Calculated properties

Crystal  Case  Method  Remark  Shortest bond length Zr-O [Å]  Longest bond length Zr-O [Å]  Bond length Zr-N (to the adsorbate) [Å]
hydroxylated (-111) surface of monoclinic ZrO<sub>2</sub> with 4.5 bridging OH groups per nm²  surface Zr atom (bonded to 7 O, and to N of the adsorbate; 1.2 Å below the adsorbate-free surface's top heavy atom) beside the adsorbed product of the step O-H* + SiH2(NEt2)2 → O-SiH2(NEt2)* + HNEt2, adsorbate coverage of 0.75 per nm²  r²SCAN+rVV10  the product may have lower forms  2.12  2.41  2.75